Computed values

crystal	case	functional	remark	result
SiH3(NiPr2) adsorbed on chlorinated monoclinic HfO2(-111), with 2.3 terminal Cl and 6.9 bridging Cl per nm²	coverage 0.76 per nm², intact	r²SCAN+rVV10	-	shortest nonbonded distance from adsorbate H to surface Cl 2.79 Å
noncrystalline SiO2 surface with 4.1 OH per 100 Å²	etch step (*O)3SiF + HF(g) + MeOH(g) → (*O)2SiF2 + *OH + CH3OH(g) (HF breaking the Si-O back bond, with MeOH as the proton's relay), 1.45 nm² slab cell, reaction at the Si with starting bonds of 1.58 Å to F and 1.60, 1.61 and 1.63 Å to O, of which the 1.63 Å one is cleaved	r²SCAN+rVV10	one patch of a glass that a learned potential made; one site of one small amorphous model; the reference surface relaxed to a lower form; the surface is metastable, as it has a lower form	change in the cell's outward dipole (after the step, with any gaseous product gone, from the surface before the step) 0.03 e Å
bare amorphous Al2O3	etch step (*Cl)(*O)(*OH)2AlCl2 → the surface without it + AlCl3(g) (AlCl3 leaving; once the site has reacted with 3 HCl), at the Al that starts bonded to O at 1.87, O at 1.94, O at 1.99, Cl at 2.25, Cl at 2.35 and Cl at 2.43 Å, whose 1.94 Å bond breaks, whose 1.87 Å bond breaks, whose 1.99 Å bond breaks, 1.11 nm² cell	r²SCAN+rVV10	one patch of a glass that a learned potential made	highest occupied level of the slab (before the step, relative to vacuum) -7.68 eV; lowest unoccupied level of the slab (before the step, relative to vacuum) -3.85 eV; highest occupied level of the slab (after the step, with any gaseous product gone, relative to vacuum) -6.79 eV; lowest unoccupied level of the slab (after the step, with any gaseous product gone, relative to vacuum) -2.55 eV